Bi₂Sc₃ (space group R-3m) / DFT-HSE06 / volume per atom 27 Å³ per atom
Rb₂SeCl₄IBr (space group I4mm), +2.4% biaxial strain in the (110) plane / PBEsol+D3(BJ) / strain energy 2.105 meV atom⁻¹ / average in-plane stress (tensile positive) 0.623 GPa
Zn₂Ag₂Ca₃P₄ (space group P-3m1) / DFT (LDA) / density of states N(E) averaged over approximately EF ± 0.4 eV 0.105 states/eV per atom
NbCsO₃ (space group R3m), on the lattice of TlNbO3 / DFT-HSE06 / nearest-neighbor distance averaged over all atoms 2.051 Å / mean distance between the cesium site and the 12 closest atoms 2.911 Å
SrGe₂Se₃ (space group P-3m1) / DFT-PBEsol / θD^el 300.1 K
Rh₅Ti (space group Cmmm), -1% uniaxial strain along [001] / DFT (LDA) / density of states N(E) averaged over approximately EF ± 0.2 eV 1.044 states/eV per atom / strain energy 1.214 meV atom⁻¹ / axial stress under uniaxial loading (tensile positive) -2.952 GPa
InRh₄TiMg₂ (space group P4/mmm) / rVV10 / volume per atom 16 Å³ per atom
SnRhZrLi (space group F-43m) / DFT-PBEsol / total (electronic + ionic) dielectric constant 29
Ti₃HfC₂As₂ (space group P3m1) / DFT-r2SCAN / bulk resistivity at room temperature 51 μΩ·cm
TaRuNiCu (space group Pmmm), -1.6% biaxial strain in the (001) plane / DFT (LDA) / volume per atom 13 Å³ per atom
HfZrN2 (space group P63/mmc) / DFT-r2SCAN / volume per atom 12 Å³ per atom
skippenite (Bi₂Se₂Te) (space group R-3m), +1.2% shear strain between [1-100] and [11-20] / rVV10 / lowest optical-branch frequency at the BZ center (negative for an imaginary mode) 40.40 cm⁻¹
MgZnAl (space group F-43m) / DFT-PBEsol / density of states N(E) averaged over approximately EF ± 0.2 eV 0.343 states/eV per atom / average vF 10.05 10⁵ m/s / Voigt–Reuss–Hill shear modulus 33.97 GPa / VRH Young's modulus 85.63 GPa / elastic constant C11 100.3 GPa / elastic constant C12 39.17 GPa
Al₂SSe₂ (space group Cm), on the lattice of Ga2SSe2 / TM / calculated Eg 1.4 eV
AlPtPd₂ (space group P4/mmm) / PET-OMAD-S (machine-learned potential) / incompressibility 195 GPa
Al₄Sr₆As₅P₃ (space group P1) / HISS (remark: doubtful: it includes the strain energy of another functional's geometry) / E_mix (ref. Sr₃Al₂P₄ and Sr₃Al₂As₄, both C2/c) -1.174 meV atom⁻¹
Al₂Ga₂As₃Sb (space group C2), -3% biaxial strain in the (001) plane / HISS / lowest optical-branch frequency at the BZ center (negative for an imaginary mode) 82.87 cm⁻¹
Pb₂Pt₃Ti₃Si (space group P3m1) / DFT-PBEsol (remark: doubtful: two programs disagree under PBEsol) / me* 0.72 m_e
Sn₂Si₃ (space group R3m), on the lattice of Ge2Si3 / AM05 / density of states N(E) averaged over approximately EF ± 0.2 eV 0.091 states/eV per atom
WLu₆O₁₂ (space group R-3) / r²SCAN+D3(BJ) / E_form -3.6 eV/atom
In₂ScYN₄ (space group P-42m) / DFT-r2SCAN / mean electronic dielectric constant ε∞ 6.404 / long-wavelength refractive index n∞ averaged over polarisation directions 2.531
BaP₂B₂O₇ (space group R-3m) / PET-OMAD-S (machine-learned potential) (remark: without LO-TO splitting) / top zone-centre optical mode 1334 cm⁻¹
Zn₂HgSeTe₂ (space group P2) / DFT-r2SCAN / unit-cell parameter a 4.172 Å / lattice parameter c 4.336 Å / theoretical density 7.094 g/cm³ / nearest-neighbor distance averaged over all atoms 2.629 Å / average distance d_avg from Hg to the 4 nearest atoms 2.797 Å
Zn₄Mg₂TeSSe₄ (space group C2/m) / HISS / volume per atom 20 Å³ per atom